1. orthorhombic VMo₃ (space group Immm), (010) facet, slab thickness = 6.5 Å: HSE06 WF 4.77 eV
2. rhombohedral Sr₂CuO₂At (space group R3̄m), V_At×, 42 atoms per supercell: PBEsol net μ_spin per cell 0.926 μB, maximum site-projected spin moment 0.010 μB